the aqueous cleavage of the Si-O bond of Si(OH)2F-OSiH3 (a cluster model of SiO2) by HF2⁻, no further explicit waters, etchant at 1 mol/L, associative path
functional: ωB97M-V/C-PCM//B3LYP-D4
remark: this method missed its lab check; with so few waters the separated reactants lie too high, so the etchant seems too reactive
G(reactant complex) − G(separated reactants) at 25 °C: -11.1 kJ/mol
ΔG of TS1 for Si-F bond formation at 25 °C with respect to the separate reactants: 8.6 kJ/mol
free energy of the adduct intermediate relative to the isolated reactants at 25 °C: -8.0 kJ/mol
free-energy change from the separated reactants to the second transition state (Si–O bond scission accompanied by hydrogen transfer) at 25 °C: 25.6 kJ/mol
G_rel of the product complex (25 °C, reference: infinitely separated reactants): -21.8 kJ/mol

the aqueous oxidation of the Si-Si bond of SiH(SiH3)2-SiH3 (a cluster model of silicon) by H2O2, 1 further explicit water, etchant at 1 mol/L, multistep oxidation
functional: r2SCAN-D4/SMD//B3LYP-D4
remark: this method missed its lab check
G(reactant complex) − G(separated reactants) at 25 °C: 27.7 kJ/mol
ΔG of TS1 for Si-O bond formation at 25 °C with respect to the separate reactants: 136.5 kJ/mol
relative Gibbs energy of the intermediate (bond unbroken, 25 °C, separated reactants = 0): 125.9 kJ/mol
G_rel of TS2 (Si–O formation, Si–Si and O–O scission, 25 °C, zero at isolated reactants): 115.1 kJ/mol
G_rel of the product complex (25 °C, reference: infinitely separated reactants): -443.0 kJ/mol